Simulation summary

Ru replacing Fe (8-fold site) in xifengite (Fe5Si3) (1 out of 20) was studied in DFT (PBEsol), where its density of states N(E) averaged over approximately E_F ± 0.4 eV equals 0.906 states/eV per atom, its spin polarization near the Fermi level equals -33.07 %, its M_tot per cell equals 28.23 μ_B and its largest on-site spin moment equals 1.747 μ_B.
Cs replacing Ba in cubic Ba2HfTaO6 in No. 225 (1 out of 8) was studied in r2SCAN meta-GGA, where its density of states N(E) averaged over approximately E_F ± 0.4 eV equals 0.172 states/eV per atom.
Within r2SCAN meta-GGA, trigonal ZrTiVN3 in No. 156 is found to have a density of states N(E) averaged over approximately E_F ± 0.4 eV of 0.551 states/eV per atom.
Within DFT (PBEsol), a neutral Ga-on-Pd antisite in rhombohedral YRh2PdGa4 in No. 166 (supercell of 32 atoms) is found to have a density of states N(E) averaged over approximately E_F ± 0.4 eV of 0.462 states/eV per atom.
Au substituting for Zn in La13Zn2 in P-1 (1 in 4) was studied in HSE06 hybrid DFT, where its density of states N(E) averaged over approximately E_F ± 0.4 eV equals 1.090 states/eV per atom.
Within HSE06 hybrid DFT, Sn5Ge4Si in Cm is found to have a density of states N(E) averaged over approximately E_F ± 0.4 eV of 0.032 states/eV per atom.
Within r2SCAN+rVV10, Pt replacing Ni (site 3 of 3) in orthorhombic Co3Ni5 in No. 65 (1 out of 20) is found to have a density of states N(E) averaged over approximately E_F ± 0.4 eV of 0.906 states/eV per atom, a spin polarization near the Fermi level of -69.81 %, a M_tot per cell of 37.04 μ_B and a largest on-site spin moment of 2.031 μ_B.
Hg replacing Al (3-fold site) in hexagonal Sr5Al5Sn in No. 187 (1 out of 20) was studied in HSEsol, where its density of states N(E) averaged over approximately E_F ± 0.4 eV equals 0.326 states/eV per atom.
Within r2SCAN+SOC, Co2HfSi2 in I4/mmm is found to have a density of states N(E) averaged over approximately E_F ± 0.4 eV of 0.476 states/eV per atom.
Mo replacing vanadium (site 1 of 2) in monoclinic HfTi5V2N4 in No. 6 (25% Mo doping) was studied in HSE06 hybrid DFT, where its density of states N(E) averaged over approximately E_F ± 0.4 eV equals 0.354 states/eV per atom.
Within DFT (PBEsol), a neutral Mg-on-Ca antisite in Ca2MgZn4Ge3 in P-4m2 (30-atom cell) is found to have a density of states N(E) averaged over approximately E_F ± 0.4 eV of 0.227 states/eV per atom.
Within DFT-LDA, PdAu9Ag2 in P4/mmm is found to have a density of states N(E) averaged over approximately E_F ± 0.4 eV of 0.299 states/eV per atom.
tetragonal MgRuFeP2 in No. 119 was studied in HISS, where its density of states N(E) averaged over approximately E_F ± 0.4 eV equals 0.357 states/eV per atom.
Within r2SCAN meta-GGA, a neutral Ge interstitial in tetragonal La2ScGe2 in No. 127 (supercell of 30 atoms) is found to have a density of states N(E) averaged over approximately E_F ± 0.4 eV of 0.667 states/eV per atom.
Ba2CaAu in R3m was studied in DFT (PBEsol), where its density of states N(E) averaged over approximately E_F ± 0.4 eV equals 1.084 states/eV per atom.
Within DFT (PBEsol), a neutral Pt vacancy in Pt3Pd3Zn in P63/m (28-atom cell) is found to have a density of states N(E) averaged over approximately E_F ± 0.4 eV of 1.192 states/eV per atom.